DFT results

Within PBEsol, cubic Cd1 H6 Lu1 Ru1 in F4̄3m, no. 216 is found to have a calculated band-gap energy of 0.0 eV.
HgVF4 in C2/m was studied in r2SCAN+U, where its formation enthalpy equals -2.5 eV/atom.